With DFT-r2SCAN, we obtain for CoSnAl₂ intermetallic (space group Cmcm, #63) a bulk modulus of 116 GPa.
With r²SCANh, we obtain for In₂SeS (space group P2₁/m, #11) a calculated band gap of 1.50 eV.